Simulation summary

rhombohedral Ba$_2$NCl (#166); hybrid DFT (HSE06); calculated minimum vertical band gap: 1.888 eV
α-potassium bifluoride, under an applied pressure of 16 GPa; DFT-PBEsol; calculated minimum vertical band gap: 8.417 eV